HSE06@PBE gives the (0001) surface of quartz (silicon dioxide) [P3<sub>2</sub>21] (slab thickness = 5.5 Å) a valence band maximum below the vacuum level of 9.62 eV. As measured, SiO2 (amorphous) has an ionisation energy of 9.4 eV.